First-principles data

Task: estimate the rev-vdW-DF2//r2SCAN+rVV10 result for Ru(10-10) + 2.2 Br/nm² (adsorbed on the bare surface) (0.92 nm² cell) (remark: its electronic state is in doubt; r2SCAN+rVV10 missed its lab check on level shifts; r2SCAN+rVV10's magnetism here may be an artefact).
Answer: work function Φ 5.15 eV and work function change relative to the unmodified surface 0.13 eV

Task: estimate the PBEsol on rescaled r2SCAN geometries result for an isolated [100] wire in vacuum, 0.62 nm in diameter, of HfAl3 (I4/mmm) (D022 structure, 7 atoms per repeat, as Al5Hf2) (remark: this method missed its lab check on elements' work functions; run without spin, though it may be magnetic).
Answer: work function Φ 3.67 eV

Q: What does r²SCAN give for an unsupported (111) film with a thickness of 2.31 nm, made of AlTi (P4/mmm) (indices of the four-atom cell, 10 atomic layers) (remark: this method missed its lab check on elements' work functions; magnetic here, unlike the bulk, perhaps spuriously)?
A: The work function Φ is 4.35 eV.

Task: estimate the r²SCAN result for a free-standing 1.27 nm diameter [110] nanowire of TaC (Fm-3m) (36 atoms per repeat, as Ta18C18) (remark: this method missed its lab check on elements' work functions; magnetic here, unlike the bulk, perhaps spuriously).
Answer: work function Φ 4.68 eV

Task: estimate the rev-vdW-DF2//r2SCAN+rVV10 result for Mo(211) + 2.1 Br/nm² (adsorbed on the bare surface) (0.97 nm² cell) (remark: its electronic state is in doubt; r2SCAN+rVV10 missed its lab check on level shifts; r2SCAN+rVV10's magnetism here may be an artefact).
Answer: work function Φ 4.59 eV and work function change relative to the unmodified surface 0.24 eV

Q: What does rev-vdW-DF2 give for Al-terminated NiAl(100) with an adlayer of N(CH3)2 (1.0 nm² cell) (remark: a forced packing, past saturation)?
A: The surface work function at 7.0 adsorbates/nm² is 3.23 eV and the adsorbate Bader charge, averaged over the adlayer, at 7.0 adsorbates/nm² is -0.83 e.

Q: What does r²SCAN give for an isolated [10-10] wire in vacuum, 1.49 nm in diameter, of WC (P-6m2) (84 atoms per repeat, as W42C42) (remark: this method missed its lab check on elements' work functions; magnetic here, unlike the bulk, perhaps spuriously)?
A: The work function Φ is 4.37 eV.

Task: estimate the PBEsol on rescaled r2SCAN geometries result for a free-standing 0.66 nm thick (100) film of TaN (Fm-3m) (3 atomic layers) (remark: this method missed its lab check on elements' work functions).
Answer: work function Φ 3.51 eV

Q: What does RPBE//r2SCAN+rVV10 give for W(110) + 10.6 Br/nm² (adsorbed on the bare surface) (0.85 nm² cell) (remark: r2SCAN+rVV10 missed its lab check on level shifts)?
A: The work function Φ is 4.62 eV and the work function change relative to the unmodified surface is -0.03 eV.

Task: estimate the PBEsol on rescaled r2SCAN geometries result for an unsupported (111) film with a thickness of 0.76 nm, made of OsSi (Pm-3m) (9 atomic layers, both faces Si-terminated) (remark: this method missed its lab check on elements' work functions).
Answer: work function Φ 5.15 eV

Q: What does r²SCAN give for an unsupported (01-12) film with a thickness of 0.42 nm, made of Al3Pt2 (P-3m1) (6 atomic layers) (remark: this method missed its lab check on elements' work functions)?
A: The work function Φ is 4.67 eV.

Q: What does rev-vdW-DF2 give for C adlayer on the Rh(100) surface (1.16 nm² cell) (remark: the surface itself rearranges; the thin slab's top layer has slid)?
A: The surface work function at 13.8 adsorbates/nm² is 5.60 eV, the adsorbate Bader charge, averaged over the adlayer, at 13.8 adsorbates/nm² is -0.53 e, the surface work function at 17.2 adsorbates/nm² is 5.61 eV and the adsorbate Bader charge, averaged over the adlayer, at 17.2 adsorbates/nm² is -0.51 e.